1. TlPbCl₃ [Pnma, orthorhombic]: PBEsol formation enthalpy -1.11 eV per atom
2. BiAgSeTe [R-3m, rhombohedral]: GAM (remark: doubtful: it includes the strain energy of another functional's geometry) formation enthalpy -0.05 eV per atom
3. Cu₂Fe₂TeO₆ [C2/m, monoclinic]: PBEsol formation enthalpy -0.74 eV per atom
4. GaAs [Cmcm]: PBEsol formation enthalpy -0.07 eV per atom [measured: GaAs (F-43m): formation enthalpy = -17 kcal/mol, or -0.369 eV/atom (298 K)]
5. Cs2BaClI3 [Immm]: PET-OMat-S (machine-learned potential) formation enthalpy -1.90 eV per atom
6. Ga₆N₄PAs [P3m1, trigonal]: SevenNet-0 (machine-learned potential) (remark: doubtful: it relaxed to a cell whose proportions differ from the given one's by over 8%) formation enthalpy -0.21 eV per atom
7. KLaSn₂O₆ [P4/mmm, tetragonal]: SCAN formation enthalpy -2.44 eV per atom
8. CrNi₂Al [Pm-3m, cubic]: SevenNet-0 (machine-learned potential) (remark: not the ground state) formation enthalpy -0.23 eV per atom
9. NbIrSi [Pnma, orthorhombic]: MACE-MPA-0 (machine-learned potential) formation enthalpy -0.87 eV per atom
10. Sc₄Ta₂O₁₁ [P-1, triclinic]: PBEsol formation enthalpy -3.37 eV per atom
11. Ti₄GeC₂P [P-6m2, hexagonal]: r²SCAN formation enthalpy -1.04 eV per atom
12. Au₄CuZnGa₂ [P4/mmm, tetragonal]: BLYP (remark: doubtful: it includes the strain energy of another functional's geometry) formation enthalpy 0.01 eV per atom